Calculated properties

Crystal & Symmetry & Case & Theory & Result \\
\hline
CuHgTeBr & Pmma & - & HSE06+D3 & calculated direct band gap 1.49 eV; D_calc 7.18 g/cm3 \\
Al5Ga2N6O2Rb & I-4m2 & - & r2SCAN+rVV10 & volume 11.5 A^3/atom \\
O6Ra2TeZn & P-3m1 & - & r2SCAN & volume 14.6 A^3/atom \\
Ag2KO4Sb & P4122 & - & r2SCAN & shear elastic modulus 27 GPa; Young's modulus E 73 GPa \\
Y5Ru2O12 & C2/m & - & r2SCAN & formation energy per atom -3.01 eV/atom \\
B9LiNa3Si3 & R-3m & - & a learned potential, on slabs that it relaxed and DFT didn't & weighted surface energy ⟨γ⟩ from the Wulff construction (slabs optimised with an ML potential, not with DFT) 0.76 J/m²; Wulff area fraction of the main facet family from slabs relaxed with a machine-learning potential but not with DFT 70 %; Wulff shape flatness (MLIP-relaxed slabs, no DFT relaxation) 4.36; equilibrium morphology elongation (slabs optimised with an ML potential, not with DFT) 1; Wulff shape sphericity (MLIP-relaxed slabs, no DFT relaxation) 0.64 \\
PdTa7Te & P4/nmm & - & rev-vdW-DF2 & D_calc 14.81 g/cm3; formation energy with respect to competing phases 13 meV atom⁻¹; electronic DOS g(EF) 0.83 per eV per atom \\
AlCuTe4Zn2 & I-42m & - & r2SCAN+rVV10 & formation energy per atom -0.47 eV/atom \\
CsZn4Al5Te12 & P1 & (010) surface & r2SCAN+rVV10 & surface energy γ 0.42 J/m² \\
KBaCa3Co8GaGe7 & I4mm & - & r2SCAN+rVV10 & exfoliation energy per unit area 29.5 meV Å⁻²; exfoliation energy without dispersion correction 20.5 meV Å⁻² \\
O3RaSn & P63/mmc & - & HSE06 & calculated direct band gap 3.23 eV; calculated SOC-corrected band gap 3.15 eV \\
BiNaSe2 & R-3m & - & r2SCAN+rVV10 & shear elastic modulus 25 GPa; Young's modulus E 63 GPa \\